With r2SCAN+rVV10, we obtain for P21/c-phase HfO2 doped with strontium (3.12% of cations), with oxygen vacancies on 1.56% of oxygen sites for charge compensation and on another 1.56% without compensation (stress-free, Hf31SrO62 SQS supercell, one configuration) a mean BEC of Sr of 2.38 e, a mean BEC of Hf of 5.07 e and a mean BEC of O of -2.58 e.